Calculated properties

Task: estimate the r2SCAN+rVV10 result for Gd(NO3)3·6H2O [P-1, No. 2].
Answer: effective density of valence states at 300 K 1e+21 per cm³, distance to the next valence band of its spin 0.00 eV and distance to the valence top of the other spin 0.08 eV

Q: What does r2SCAN+U+rVV10 give for MnMgRbCl6 [C2, No. 5]?
A: The effective density of valence states at 300 K is 5.1e+20 per cm³, the distance to the next valence band of its spin is 0.55 eV and the distance to the valence top of the other spin is 0.65 eV.

Q: What does r2SCAN+U give for NH4NiGa2(PO4)3·2H2O [C2/c]?
A: The effective density of valence states at 300 K is 1.8e+20 per cm³, the distance to the next valence band of its spin is 0.00 eV and the distance to the valence top of the other spin is 0.14 eV.

Task: estimate the r2SCAN+U result for CrZnO3 [C2/c, No. 15].
Answer: effective density of valence states at 300 K 1e+20 per cm³, distance to the next valence band of its spin 0.29 eV and distance to the valence top of the other spin 1.24 eV

Task: estimate the r²SCAN result for Ce2LaLi3S6 [C2/m, No. 12].
Answer: effective density of valence states at 300 K 1.3e+21 per cm³, distance to the next valence band of its spin 0.00 eV and distance to the valence top of the other spin 1.92 eV

Task: estimate the r2SCAN+rVV10 result for PuO2(IO3)2 [P21/c].
Answer: effective density of valence states at 300 K 3.3e+20 per cm³, distance to the next valence band of its spin 0.00 eV and distance to the valence top of the other spin 0.24 eV

Q: What does r2SCAN+rVV10 give for Na3CmI6 [C2, No. 5]?
A: The effective density of valence states at 300 K is 3.6e+19 per cm³, the distance to the next valence band of its spin is 0.00 eV and the distance to the valence top of the other spin is 0.22 eV.

Q: What does r2SCAN+U give for V3MgO8 [Cm, No. 8]?
A: The effective density of valence states at 300 K is 6.9e+20 per cm³, the distance to the next valence band of its spin is 1.00 eV and the distance to the valence top of the other spin is 1.05 eV.